Calculated properties

Ag₃Pt in Pm3̄m, cubic, averaged over orientations, single crystal with fully diffuse surfaces | r2SCAN + a Boltzmann size-effect model (remark: not checked against measurements; its bulk resistivity comes from a calculation that missed its lab check) | film resistivity ρ at t = 5 nm, T = 295 K 11.3 μΩ cm | film resistivity ρ at t = 10 nm, T = 295 K 7.35 μΩ cm | film resistivity ρ at t = 20 nm, T = 295 K 5.12 μΩ cm | film resistivity ρ at t = 50 nm, T = 295 K 3.61 μΩ cm
adsorbate-free Cu(111) surface, ordered monolayer of the thiol C11H24OS (R-SH → RS* + ½ H2, R = 11-hydroxyundecyl), 5.21 molecules per nm², 2 per cell | r2SCAN+rVV10 on rev-vdW-DF2 geometries (remark: not checked against measurements) | work function Φ of the uncoated substrate 4.95 eV
gaseous Cu(OH)(dmap), name: (1-dimethylamino-2-propoxo)(hydroxo)copper | ωB97M-V//ωB97X-D3(BJ) | ΔE_relax of the anion (neutral geometry → rearranged minimum) -0.74 eV
one Kr atom on free-standing monolayer h-BN with a triangular nine-atom hole (six B and three N) whose 9 rim atoms each carry one H | RPBE-D3(0) on r2SCAN+rVV10 geometries (remark: r2SCAN+rVV10 missed its lab check on the few such cases measured; partly strain, at r2SCAN+rVV10's lattice constant) | relative energy of the membrane-crossing TS (free gas + sheet = 0) 0.141 eV | permeation barrier from the physisorbed state 0.30 eV
OH-terminated a-HfO₂ (6.7 OH/nm² before exposure) after taking up 1.7 HCl/nm², 1.20 nm² cell | r2SCAN+rVV10 (remark: from a provisional projection; one patch of a glass that a learned potential made) | mean ICOHP for Cl-Hf pairs where the added Cl binds to 1 Hf -3.93 eV | mean BO(Cl–Hf) by ICOBI, added Cl bonded to 1 Hf 0.60
Nb(110) with its terrace covered by 0.8 Cl per nm², etch step *NbOCl + *Cl → NbOCl2(g) (the Nb is an adatom, and takes Cl from the terrace), 1.23 nm² cell | r2SCAN+rVV10 (remark: not checked against measurements) | ΔE to the adsorbed final state, prior to desorption 0.31 eV
zero-bias MIM junction of FE Hf₀.₅Zr₀.₅O₂(001) (Pca2_1) with Mo(110) on both sides, 8 cation planes thick, ordered alloy, bcc Mo strained to fit the film, abrupt single-domain model, polarization counted from cubic fluorite, with 1/2 O removed for each outermost cation at its top interface, at the bottom electrode | RPBE on r2SCAN+rVV10 geometries (remark: the same calculation in r2SCAN+rVV10 missed its lab check; includes any change in the interface's bonding) | Φ_n(P away from electrode) − Φ_n(P toward electrode) 0.12 eV
shorted MFM stack of IrAl(110)/o-HfO₂(001) (Pca21)/IrAl(110), 8 cation planes thick, CsCl-type IrAl strained to fit the film, abrupt single-domain model, polarization counted from cubic fluorite, at the interface that the polarization points toward | r2SCAN+rVV10 (remark: not checked against measurements) | number of contacts per unit area between film O and electrode Al atoms 3.8 per nm² | min. contact length (film O to electrode Al) 1.82 Å | average O(film)–Al(electrode) contact distance 1.89 Å | number of contacts per unit area between film O and electrode Ir atoms 2.5 per nm² | min. contact length (film O to electrode Ir) 2.11 Å | average O(film)–Ir(electrode) contact distance 2.16 Å
polar orthorhombic (Pca21) HfO2 with Pr on 6.25% of the cation sites and compensating vacancies on 1.56% of the O sites, stress-free, one quasi-random Hf30Pr2O63 cell | DFT-HSE06 (remark: not checked against measurements) | VRH bulk modulus 202 GPa | G_H 105 GPa
Ru(0001) (clean surface), reaction [CH3O3S]* + Ru(tmm)(CO)3 → [CH3O3S]Ru(tmm)(CO)2* + CO (Ru(tmm)(CO)3 = tricarbonyl(trimethylenemethane)ruthenium) at a full inhibitor layer of methanesulfonic acid (bound by MeSO3H → CH3SO3* + ½ H2; 5.7 per nm²), 1.57 nm² cell | optB88-vdW//r2SCAN+rVV10 (remark: not checked against measurements; a product has no bond to the surface, and might desorb) | ΔE_r for forming the adsorbed products from the non-interacting reactants 0.00 eV | ΔE_r for non-interacting reactants going to non-interacting products 0.15 eV
PdAsSe in P2₁3, cubic, r2SCAN structure | PBEsol + Boltzmann transport with a constant mean free path (remark: the same calculation in r2SCAN missed its lab check; the mean Hall coefficient's sign depends on the scattering that is assumed) | initial slope dρ_H/dB of the ordinary Hall resistivity at 295 K (negative if electron-like) 2.15 ×10⁻¹⁰ m³/C
OH⁻-induced splitting of SiH₃-SnH₃ (SiGeSn model cluster) at its Si–Sn bond under aqueous conditions, 3 further explicit waters, etchant at 1 mol/L, associative path | ωB97M-V/SMD//B3LYP-D4 (remark: this method missed its lab check) | overall free-energy barrier ΔG‡ (25 °C, largest climb from the reactants or any earlier minimum) 52.7 kJ mol⁻¹ | log10 k (Eyring, per bond, k in s⁻¹, 25 °C, 1 M etchant) 3.6 | log_10 of the per-bond second-order Eyring rate constant (M⁻¹ s⁻¹) at 25 °C in the dilute limit 3.6
an O vacancy in amorphous In-Zn oxide (In:Zn = 1:2), 156-atom sample no. 4 | DFT-HSE06 (remark: a learned potential made the glass; not checked against measurements) | long-range migration barrier from the lowest-energy site, charge state +2 1.10 eV
gaseous HfMe(NMe2)2, name: bis(dimethylamido)(methyl)hafnium | binary-encounter-Bethe (BEB) theory on Hartree-Fock orbitals with an ωB97M-V threshold (remark: not checked against measurements; Hartree-Fock's electronic state may differ from DFT's) | Maxwellian electron-impact ionization rate coefficient at T_e = 2 eV 1.9e-15 m³/s | Maxwellian electron-impact ionization rate coefficient at T_e = 3 eV 8.9e-15 m³/s | Maxwellian electron-impact ionization rate coefficient at T_e = 5 eV 4.1e-14 m³/s | Maxwellian electron-impact ionization rate coefficient at T_e = 10 eV 1.8e-13 m³/s
Cl on O's site in amorphous InGaZnO4 | DD-PBE0 (remark: a learned potential made the glass; not checked against measurements; some of its traps are shallow in r2SCAN, and may ionise in a larger cell) | site-to-site variation (standard deviation) of the +1/-1 defect level 0.42 eV
B/Gd co-substituted wurtzite AlN with cation-site fractions of 8.33% B and 8.33% Gd, stress-free, one quasi-random Al40B4Gd4N48 cell, single domain | DFT-HSE06 (remark: the same calculation in r2SCAN+rVV10 missed its lab check) | d33 7.6 pm/V | d31 -3.0 pm/V | d15 -3.3 pm/V | film piezoelectric modulus d33,f under substrate clamping, along c 5.33 pm/V
gas-phase protolysis IrCp(CO)2 + CH3OH → Ir(CH3O)(CO)2 + CpH | transition-state theory with Eckart tunneling on PW6B95-D3(BJ)//ωB97X-D3(BJ) (remark: the same calculation in ωB97M-V missed its lab check on rates) | log10 rate constant (cm3 molecule-1 s-1, 100 °C, high-P limit) -30.8 | log10 rate constant (cm3 molecule-1 s-1, 200 °C, high-P limit) -26.4 | log10 rate constant (cm3 molecule-1 s-1, 300 °C, high-P limit) -24.2 | log10 rate constant (cm3 molecule-1 s-1, 400 °C, high-P limit) -22.7
reaction cyclo[C(CHCH3)CHCHCHCH]* → cyclo[C(CH)CHCHCHCH]* + CH3* on Ni-terminated δ-Ni2Si(100) (axes b < a < c) | harmonic transition-state theory on r2SCAN+rVV10//rev-vdW-DF2 (remark: the same calculation in rev-vdW-DF2 missed its lab check on barriers) | 200 °C forward rate constant, log10(k/s⁻¹) -3.2 | 300 °C forward rate constant, log10(k/s⁻¹) -0.3 | 400 °C forward rate constant, log10(k/s⁻¹) 1.7 | base-10 logarithm of the per-site reverse rate constant in s⁻¹ at 300 °C and unit coverages 4.3 | common logarithm of the reaction probability per molecule striking the surface from the gas at 300 °C 0.0
WC in P6̄m2, hexagonal, Ni diffusing by the vacancy mechanism, on C's site, paired with a vacancy of C | RPBE on r2SCAN geometries (remark: the same calculation in r2SCAN missed its lab check) | activation energy of diffusion at a fixed vacancy concentration 2.09 eV
NiAl in Pm-3m, free-standing 1.07 nm thick (111) film, 13 atomic layers, both faces Al-terminated, with 7.1 H atoms/nm² adsorbed in an ordered layer on the top face, 300 K, current along [10-1] | DFT-r2SCAN (remark: not checked against measurements) | ballistic conductance per unit width 10.5 G₀/nm | Sharvin conductance per unit cross section G_Sh/A 0.758 ×10¹⁵ S/m² | ballistic conductance per unit area relative to bulk 0.738 | conductivity relative to bulk at the same constant relaxation time 0.544 | ballistic conductance relative to the clean film along the same crystal direction 1.11
an antiparallel bilayer of PtS2 in AbC AcB stacking, at +2% biaxial strain, sites lettered from the bottom, anions in capitals | DFT (LDA) (remark: not checked against measurements) | interlayer distance between facing atomic planes 2.588 Å | potential step ΔV (upper minus lower vacuum) 135.3 mV | rigid-layer shear mode frequency 22.5 1/cm | out-of-plane rigid-layer mode frequency 35.6 1/cm | average electrostatic potential at the top-layer atoms relative to the bottom-layer atoms 125.9 mV
wurtzite AlN in P6₃mc, hexagonal, Si_N, charge +2, spin 3/2, about C3v symmetry, nucleus: Al with 4 N at 1.86 to 2.11 Å, 1 Si at 2.42 Å and 3 Al at 2.61 Å, 2.42 Å from the atom with the most spin | r2SCAN on HSE06 geometries (remark: the isotropic part lacks core polarization) | a_iso(²⁷Al) -12.8 MHz | b(²⁷Al) = (A_∥ − A_iso)/2 2.85 MHz
4H-SiC(112̄0) that is otherwise covered with H, reaction H2(g) + Cl* → H* + HCl(g) (exchange with a surface group; the two bonds swap partners) at a surface Si atom, a neighbouring C bears H, 1.07 nm² cell | rev-vdW-DF2//r2SCAN+rVV10 (remark: not checked against measurements) | activation energy with respect to the adsorbed reactant 2.23 eV | saddle-point energy relative to the separated reactants 2.17 eV | reverse activation barrier measured from the adsorbed final state 1.38 eV
scandium-doped wurtzite AlN (37.5% of cation sites), stress-free, one quasi-random Al30Sc18N48 cell | DFT-PBEsol | open-circuit LA velocity along c, v_L^D 8.20 km/s
free-standing puckered SnSe ML with Sb at one Sn site | DFT-HSE06 (remark: such sites, shapes and spins missed their lab check) | total spin moment, charge state -1 0.0 Bohr magnetons | d_NN(Sb–Se), q = -1 2.60 Å | Q_B(Sb) at q = -1 0.49 e | total spin moment, charge state -2 1 Bohr magnetons | d_NN(Sb–Se), q = -2 2.59 Å | vertical distance of Sb above the outermost atomic plane, charge -2 0.81 Å
Ga-Zn-O in the amorphous phase (Ga:Zn at. ratio 1:2), 48 Zn atoms, defect-free, quenched sample 2 | r2SCAN with semicore states (remark: such values missed their lab check; a learned potential made the glass) | absolute zinc-67 quadrupolar coupling C_Q averaged over all zinc atoms 22.8 MHz | average absolute ⁶⁷Zn NQCC (C_Q) across the 43 sites bonded to 4 O atoms 22.8 MHz | average absolute ⁶⁷Zn NQCC (C_Q) across the 5 sites bonded to 5 O atoms 22.3 MHz
non-crystalline Si₃N₄ with 4.3 surface NH₂ and 4.3 surface NH per square nanometer, reaction N-H* + SiH2(NEt2)2 → N-SiH(NEt2)2* + H2 (SiH2(NEt2)2 = bis(diethylamino)silane), 2.33 nm² cell | r2SCAN+rVV10 (remark: its edge-sharing tetrahedra may be unusually reactive; one patch of a glass that a learned potential made; the slab has a lower form) | length of the Si-N bond created by the reaction, measured in the product 1.72 Å
cubic BN, Hᵢ, charge +1 | DFT-r2SCAN | Bader atomic charge at a single N site (distance to defect centre: 1.0 Å) -1.79 e | Bader atomic charge at a single B site (distance to defect centre: 1.4 Å) 2.18 e | Bader atomic charge at a single N site (distance to defect centre: 1.7 Å) -2.18 e | q_Bader(B) averaged over 2 atoms 1.9 Å from the defect center 2.20 e | q_Bader(N) averaged over 4 atoms 2.3 Å from the defect center -2.20 e | q_Bader(B) averaged over 3 atoms 2.3 Å from the defect center 2.20 e
amorphous phase of In-Ga-Zn-O with 10:1:1 cation stoichiometry, In atom (neighbours O at 2.08, 2.13, 2.13 and 2.13 Å; H at 1.83 Å; nearest metal In at 3.07 Å; 1.83 Å from the defect) at an O vacancy holding one H (charge +1; as H on metal; the missing O was bonded to 3 In; nearest metals In at 2.0 Å, In at 2.3 Å, In at 2.4 Å, In at 3.1 Å and In at 3.6 Å) | DFT-r2SCAN (remark: such values missed their lab check, which had only other elements; a learned potential made the glass) | ¹¹⁵In quadrupolar coupling constant C_Q 321 MHz | EFG asymmetry parameter η 0.46
single gas-phase pair of neutral Co and Re atoms, lowest electronic state found, spin-unrestricted | scalar-relativistic r2SCAN | ⟨S^2⟩ at 0.3 Å separation 2.01 | ⟨S^2⟩ at 0.35 Å separation 2.01 | ⟨S^2⟩ at 0.4 Å separation 2.01 | ⟨S^2⟩ at 0.45 Å separation 2.01 | ⟨S^2⟩ at 0.5 Å separation 2.03 | ⟨S^2⟩ at 0.6 Å separation 6.01
wurtzite GaN with Mg on 16.7% of the cation sites and Si on 16.7% of the cation sites, (0001) film at 0% biaxial strain, one quasi-random Ga32Mg8Si8N48 cell, single domain | DFT-PBEsol (remark: the same calculation in r2SCAN+rVV10 missed its lab check) | d33,f (clamped film, out-of-plane) 2.67 pm/V
wurtzite AlN with Zn on 8.33% of the cation sites and V on 4.17% of the cation sites, stress-free, one quasi-random Al42Zn4V2N48 cell, uniform polarization reversal through the layered hexagonal structure | DFT-PBEsol (remark: the same calculation in r2SCAN+rVV10 missed its lab check; real films switch at far lower fields) | homogeneous-switching coercive field from the path's steepest slope, forward 25.1 MV/cm | intrinsic E_c from the steepest slope of the path (backward) 24.9 MV/cm